Calculated properties

When an O atom (bonded to 3 Ga; 3.93 Å from the defect) at interstitial H (charge -1; as a hydroxyl; nearest metals Ga at 2.3 Å, Ga at 2.3 Å, Ga at 2.4 Å, Ga at 2.5 Å and Ga at 2.9 Å) in amorphous form of Ga$_{2}$O$_{3}$ is calculated with r²SCAN (remark: not checked against measurements; a learned potential made the glass; metals trap two of the electrons; includes a lasting rearrangement of the glass; without the cell's charged background, about 0.2 eV higher per unit of positive charge; with the core hole its sign may differ), the ΔE$_{B}$(O 1s, initial state) with respect to the pristine-film O average is 0.24 eV and the initial-state chemical shift of the O 1s XPS binding energy from the same atom's defect-free value is 0.34 eV.
When AlH$_{3}$(N(CH$_{3}$)$_{3}$)* → AlH$_{2}$(N(CH$_{3}$)$_{3}$)* + H* on Ru(0001) precovered with 11.8 F per nm² (1.02 nm² surface supercell) is calculated with harmonic transition-state theory on optB88-vdW//rev-vdW-DF2 (remark: the same calculation in rev-vdW-DF2 missed its lab check on clean surfaces' barriers; the saddle has no imaginary mode on a rigid slab; any barrier to entering the layer is left out; the saddle is mainly another motion than the bond's breaking; may be too fast, as any rise to the separated fragments isn't counted), the log10(reaction probability per collision from the gas) at 300 °C, site blocking by the layer ignored is 0.0.
We ran HSE06 on Sn-site Al paired with Sn-site Nb in rutile SnO$_{2}$ in P4$_{2}$/mnm (charge +1, spin 1/2, about Cs symmetry, nucleus: Al with 6 O at 1.90 to 2.17 Å, part of the defect, 2.03 Å from the atom with the most spin) and found that its aluminum-27 nuclear quadrupole coupling eQV_zz/h is 5.72 MHz, its EFG asymmetry (V$_{xx}$ − V$_{yy}$)/V$_{zz}$ is 0.60, its Voronoi spin population of the atom is -0.009 electrons, its s contribution to the site's PAW-sphere spin magnetisation is -0.002 electrons, its l = 1 component of the spin population in the atom's PAW sphere is -0.004 electrons and its atomic d spin population ρ$_{d}$ (PAW sphere) is -0.002 electrons.
When ZnEt2 adsorbed on bare anatase TiO2(001) (molecularly adsorbed at 0.78 per nm²) is calculated with r2SCAN+rVV10 (remark: not checked against measurements; the real surface's reconstruction is left out; the surface is metastable, as it has a lower form; at best metastable, as a reacted form is lower in r2SCAN+rVV10; a bond of the surface opens), the adsorption energy E$_{ads}$ (negative = exothermic) is -1.64 eV.
When a bilayer of α-In2Se3-type Al2Se3 (fourfold side down) midway between AbBcA BcCaB and AbBcA CaAbC stacking (site letters run upward through the stack, cations lowercase and anions uppercase) is calculated with rev-vdW-DF2 (remark: not checked against measurements; rough, as the gap is nearly or fully closed; sensitive to the choice of valence shells), the relative stacking energy, referenced to AbBcA BcCaB is 18.17 meV per unit cell and the interlayer distance between facing atomic planes is 3.368 angstrom.
When the reaction Al(Me-amd)(CH3)2* → Al(CH3)2* + Me-amd* on Al/Cu-terminated θ-CuAl2(101) (Me-amd: N,N'-dimethylacetamidinate) is calculated with harmonic transition-state theory on optB88-vdW//rev-vdW-DF2 (remark: the same calculation in rev-vdW-DF2 missed its lab check on barriers), the decadic logarithm of the forward rate coefficient in s⁻¹ at 200 °C is 11.2, the decadic logarithm of the forward rate coefficient in s⁻¹ at 300 °C is 11.5, the decadic logarithm of the forward rate coefficient in s⁻¹ at 400 °C is 11.7, the log10 of the reverse rate coefficient in s⁻¹ per surface site at 300 °C, for unit coverages of the reacting species is 12.0 and the log10 of the reaction probability per gas-surface collision at 300 °C is 0.0.
We ran optB88-vdW//rev-vdW-DF2 on the reaction cyclo[CCCH2CH2CCH(O)CH2CH2]* + O* → cyclo[CCCH2CH2CH(O)CCH2CH]* + OH* on Ir(100) (remark: not checked against measurements) and found that its reaction energy E$_{rxn}$, non-interacting separate adsorbates is -0.22 eV.
When anion-substituted WZ GaN ([P] = 8.33% of anions) (no external stress, supercell composition Ga$_{48}$P$_{4}$N$_{44}$) is calculated with PBEsol (remark: not checked against measurements), the electromechanical coupling coefficient k_t² is 1.2 %.
When the reaction Si-Si + HBr → Si-Br + H-Si of one molecule with one Si-Si bond in amorphous Si$_{40}$O$_{70}$ (SiOₓ, x = 1.75) (at one 2.37 Å bond picked for a low transition state, with the attacked Si bonded to 3 O and 1 Si, and the leaving Si to 3 O and 1 Si at angles of 107°, 110° and 112° to the bond, at the transition state) is calculated with r2SCAN+rVV10 (remark: the glass is a bond-switching model; other bonds change too), the ν$_{imag}$ (rest of the glass frozen) is 625 cm⁻¹, the d(Si_attacked–Si_leaving) is 2.68 angstrom, the Si–Br distance (attacked atom to the molecule's Br) is 2.94 angstrom, the internuclear distance r from the transferred H to the Br of the attacking molecule is 1.83 angstrom and the interatomic distance between the departing Si and the migrating H is 1.86 angstrom.
When a surface Zr atom (bonded to 6 O, and to N of the adsorbate; 1.4 Å below the adsorbate-free surface's top heavy atom) beside intact adsorbed Hf(NMe2)4 on hydroxylated m-ZrO$_{2}$($\bar{1}$11) slab with 4.5 bridge-bonded OH per nm² of surface (0.75 nm⁻² coverage) is calculated with HSE06 ΔSCF on r2SCAN+rVV10 geometries (remark: its lab check passed, but had no case like this; a bond of the surface opens; less sure for a transition metal in a compound), the E$_{B}$(Zr 3d5/2) − E$_{B}$(substrate Zr 3d5/2) is -0.07 eV.
When MoBr$_{4}$(ads) → MoBr$_{3}$(ads) + Br(ads) on Mo(110) at a Zn precoverage of 14.3 nm⁻² (1.12 nm² surface supercell) is calculated with RPBE//rev-vdW-DF2 (remark: the clean surface's value is doubtful), the ΔΔE_TS (covered − clean, each vs. gas phase) is 3.97 eV.
When Si-site B paired with O-site F in hafnon (HfSiO$_{4}$) (charge -1, spin 1/2, about Cs symmetry, nucleus: O with 1 B at 1.44 Å and 2 Hf at 2.13 to 2.24 Å, 1.44 Å from the atom with the most spin) is calculated with DD-PBE0 on HSE06 geometries (remark: this charge is never the stable one), the isotropic hyperfine parameter a for ¹⁷O is -44.8 MHz, the uniaxial hyperfine constant b of the oxygen-17 nucleus (A∥ = a + 2b) is -5.83 MHz, the ¹⁷O quadrupole coupling constant is -4.27 MHz and the Voronoi spin population of the atom is 0.044 electrons.
When an O atom (bonded to 3 Ga; 2.95 Å from the defect) at an O vacancy (charge +2; the missing O was bonded to 1 In and 2 Ga; nearest metals Ga at 2.4 Å, Ga at 2.6 Å, In at 2.6 Å, In at 3.0 Å and Ga at 3.1 Å) in a-InGaO (In:Ga = 1:5) is calculated with HSE06 on r2SCAN geometries (remark: such values missed their lab check; a learned potential made the glass; includes a lasting rearrangement of the glass), the ¹⁷O NMR quadrupolar coupling parameter C_Q is 6.28 MHz.
When vacancy-mediated migration of Rh in tantalum nitride (TaN) in P$\bar{6}$m2 (substituting for N, as a complex with a vacant N site) is calculated with r²SCAN (remark: not checked against measurements), the solute–vacancy binding energy (positive = attractive) is 1.16 eV.
When H_i defect in amorphous In-Sn-Zn oxide, cation ratio In:Sn:Zn = 4:1:1 (E$_{F}$ at CBM, ½H$_{2}$ as reference state, 150-atom structure no. 1) is calculated with HISS (remark: a learned potential made the glass; not checked against measurements), the formation energy of the energetically most favourable site, charge +1 is -1.09 eV and the formation energy at the most stable site in charge state -1 (hydride only at charge -1) is 0.53 eV.
We ran ωB97X-D3(BJ) on the gas-phase protolysis Pt(acac)2 + CH3CH(CH3)OH → Pt(CH3CH(CH3)O)(acac) + Hacac (Hacac: acetylacetone (enol), acac: acetylacetonate) and found that its new H–O bond length in the second product is 1.01 angstrom and its Mayer bond order of the new H-O bond in the second product is 0.86.
We ran r2SCAN+rVV10 on the reaction Te-O + NH3 → Te-NH2 + H-O of one molecule with one Te-O bond in amorphous TeO$_{2}$ network (scission of a representative 2.03 Å bond, with 4 O around the attacked tellurium and 2 Te subtending 123° at the leaving oxygen) (remark: barely checked against measurements; a learned potential made the glass; other bonds change too; probably about 0.2 eV too low, to judge by coupled cluster on molecules; includes the molecule's move from another atom, where it may react more easily; the attacked bond doesn't fully break) and found that its activation energy relative to the molecule's lowest-energy state next to the bond is 2.39 eV.
We ran optB88-vdW//rev-vdW-DF2 on adsorbed HCHO on Al-terminated NiAl(100) (remark: the same calculation in rev-vdW-DF2 missed its lab check on binding energies) and found that its Gibbs free energy change on adsorption (harmonic) at 200 °C and 10 Pa is -1.50 eV, its Gibbs free energy change on adsorption (harmonic) at 300 °C and 10 Pa is -1.23 eV and its Gibbs free energy change on adsorption (harmonic) at 400 °C and 10 Pa is -0.97 eV.
When an O atom (bonded to O, and to As of the surface) of intact adsorbed O2 on bare GaAs (110) substrate (0.74 nm⁻² coverage) is calculated with r2SCAN ΔSCF on r2SCAN+rVV10 geometries (remark: not checked against measurements; a bond of the surface opens; less sure, as electrons probably drifted into a level that the hole pulls down), the O 1s binding energy shift relative to O bonded to 2 H in gas-phase H$_{2}$O is -3.21 eV and the final-state relaxation contribution to the O 1s chemical shift from oxygen bonded to 2 hydrogen atoms in the free H$_{2}$O molecule is -5.23 eV.
We ran HSE06 on C interstitial (C_i) near the interface, nitrided SiO$_{2}$ on 4H-SiC polar faces (5.9 Å into the 4H-SiC from interface 1, the Si face, (0001), of 4H-SiC against nitrided SiO2, bonded to 1 C + 2 Si at charge +2, bonded to 1 C + 3 Si at charge -2) (remark: one site in one model; this method missed its lab check) and found that its (+2/+1) charge transition level above the VBM of 4H-SiC is 0.93 eV, its thermodynamic charge-transition level ε(+2/+1) below the conduction-band minimum of 4H-SiC is 2.20 eV, its (+2/+1) charge transition level above the VBM of amorphous SiO$_{2}$ is 3.42 eV, its (+2/+1) charge transition level below the CBM of amorphous SiO$_{2}$ is 4.05 eV, its (+1/0) charge transition level above the VBM of 4H-SiC is 1.63 eV and its thermodynamic charge-transition level ε(+1/0) below the conduction-band minimum of 4H-SiC is 1.50 eV.
We ran rev-vdW-DF2 on an ordered monolayer of the alkyne C20H38 (Ge-H* + R-C≡CH → Ge-CH=CHR*, R = octadecyl) on Ge(111) with a full monolayer of atomic H in atop positions (3.61 molecules/nm², 1 per cell) (remark: this kind of calculation missed its lab check; such changes were mostly too negative) and found that its ΔWF upon coating (vacuum-level offset, band bending not included) is -0.86 eV.
We ran r²SCAN on an O atom (bonded to 2 In and 1 Ga; 2.78 Å from the defect) at an O vacancy holding two H (charge +2; as one H on metal and a hydroxyl; the missing O was bonded to 2 In and 1 Ga; nearest metals Ga at 1.8 Å, In at 2.3 Å, In at 2.9 Å, In at 3.7 Å and Ga at 3.7 Å) in amorphous In-Ga oxide (In:Ga = 1:1) (remark: not checked against measurements; a learned potential made the glass; without the cell's charged background, about 0.2 eV higher per unit of positive charge; with the core hole its sign may differ) and found that its ΔE$_{B}$(O 1s, initial state) with respect to the pristine-film O average is 0.00 eV and its initial-state chemical shift of the O 1s XPS binding energy from the same atom's defect-free value is 0.18 eV.
When the gas-phase reaction Ru(dmpd)2 + Si(OH)(NH2)3 → Ru(OSi(NH2)3)(dmpd) + Hdmpd (second reactant: a molecular model of a silanol on nitride; surface modeled: silicon nitride; Hdmpd: 2,4-dimethyl-1,3-pentadiene, dmpd: 2,4-dimethylpentadienyl) is calculated with PW6B95-D3(BJ)//ωB97X-D3(BJ) (remark: not checked against measurements; the saddle lies below the separated products), the H(TS) − H(separated reactants) at 298 K on the singlet (S = 0) surface is 61.5 kJ mol⁻¹.
When Ga-site Be paired with Ga-site Zn in wurtzite GaN in P6$_{3}$mc (μ$_{tot}$(q = 0) = 0 μB, μ$_{tot}$(q = -1) = 1 μB) is calculated with DD-r2SCAN (remark: one charge is never the lowest (negative U); from an extrapolated curve; such values missed their lab check), the relaxation energy in charge state 0, from the equilibrium geometry of charge state -1 is 0.71 eV.
When vacancy-mediated migration of Pt in palladium silicide (Pd$_{2}$Si) in P$\bar{6}$2m (Pd-substitutional, in a pair with V_Pd, rich limits at Δμ$_{i}$ = 0 or zero vacancy formation energy, whichever is reached first, without other compounds) is calculated with r²SCAN (remark: this method missed its lab check; diffusion in real samples may be far faster), the activation energy for diffusion including vacancy formation in the palladium-rich limit is 2.55 eV and the activation energy for diffusion including vacancy formation in the silicon-rich limit is 1.51 eV.
When the second transition state in the aqueous cleavage of the Si-C bond of SiF3-C(SiH3)3 (a cluster model of SiC or SiCO) by HF2⁻ (3 further explicit waters, etchant at 1 mol/L, associative path; at this point: Si-F forms and H transfer) is calculated with B3LYP-D4/C-PCM, the Si–C(leaving group) distance is 1.914 angstrom, the imaginary frequency (absolute value) is 158 cm⁻¹, the Si···F distance for the bond being formed is 2.288 angstrom and the angle of the bond being formed to the leaving-group bond is 179 degrees.
We ran r²SCAN on an O atom (bonded to 2 Ga and 1 Zn; 3.16 Å from the defect) at an O vacancy with one H 2.5 Å away (charge -1; as H on metal; the missing O was bonded to 1 Ga and 2 Zn; the metals nearest to the vacant site are Ga at 1.6 Å, Zn at 1.7 Å, Zn at 2.2 Å, Ga at 2.9 Å and Ga at 3.3 Å) in a-GaZnO (Ga:Zn = 1:1) (remark: such values missed their lab check; a learned potential made the glass; metals trap two of the electrons) and found that its ¹⁷O NMR quadrupolar coupling parameter C_Q is 4.88 MHz and its electric-field-gradient (EFG) asymmetry η is 0.83.
When the gas-phase dissociation ScCl3(py)⁻ → ScCl2(py)⁻ + Cl (py: pyridine) is calculated with ωB97M-V//ωB97X-D3(BJ) (remark: not checked against measurements; a ground state's spin is unsure), the dissociation energy at 0 K is 5.43 eV.
We ran HSE06 on r2SCAN geometries on a Zn atom (bonded to 4 O; 3.56 Å from the defect) at an O vacancy holding two H (charge 0; as two H on metals; the missing O was bonded to 2 In and 2 Zn; nearest metals In at 2.2 Å, In at 2.2 Å, Zn at 2.4 Å, Zn at 3.1 Å and Zn at 3.1 Å) in amorphous In-Ga-Zn oxide (In:Ga:Zn = 2:1:3) (remark: such values missed their lab check; a learned potential made the glass) and found that its ⁶⁷Zn NMR quadrupolar coupling parameter C_Q is 22.8 MHz.
When InGaZnO$_{4}$:Ge (R3m, 11.1% substitution on the Zn site, [Ge] = 1.4×10²¹ cm⁻³) (crystal with Ga and Zn in separate layers, periodic array of neutral dopants, at the undoped r2SCAN lattice, a competing form, site symmetry 1) is calculated with r²SCAN (remark: not checked against measurements), the energy relative to the preferred form with site symmetry m is 0.32 eV, the mean radius R$_{1}$ of the first coordination shell of Ge is 2.097 angstrom, the shortest nearest-neighbour bond length at the germanium atom is 1.966 angstrom, the longest bond distance from Ge to its first coordination shell is 2.488 angstrom and the displacement Δr of Ge relative to the host lattice site is 0.15 angstrom.
We ran DD-PBE0 on r2SCAN geometries on a single In impurity atom in densified SiO$_{2}$ glass (q = +1 e, Fermi level in mid-gap, arithmetic mean over the global-minimum sites of the cells) (remark: not checked against measurements; the glass is a bond-switching model) and found that its solution energy referenced to the isolated In atom is -2.09 eV.
We ran r2SCAN ΔSCF on r2SCAN+rVV10 geometries on an F atom (bonded to Si; one of 2 alike) of intact adsorbed SiF4 on fluorinated (001)-oriented m-HfO$_{2}$ slab with 7.6 bridge-bonded F atoms per nm² (0.95 nm⁻² coverage) (remark: not checked against measurements; one of several forms of this termination; the surface is metastable, as it has a lower form; at best metastable, as a reacted form is lower) and found that its F 1s binding energy shift relative to F bonded to Si in gas-phase SiF$_{4}$ is -2.39 eV, its initial-state term of ΔE$_{B}$(F 1s) relative to F attached to Si in SiF$_{4}$ gas is -1.00 eV and its final-state contribution to the F 1s core-level shift relative to F bonded to Si in gas-phase SiF$_{4}$ is -1.39 eV.